With DFT-r2SCAN, we obtain for a nitrogen atom occupying an oxygen lattice site in periclase (magnesia) (neutral, 1 unpaired electron) a distance from N to Mg (the 6 nearest Mg) of 2.13 Å and a stretching force constant between N and Mg (the 6 nearest Mg) of 3.1 eV/Å².